DFT results

We ran PBE on KInCu2O4 [Amm2] (remark: doubtful: it includes the strain energy of another functional's geometry) and found that its formation energy per atom is -0.78 eV/atom.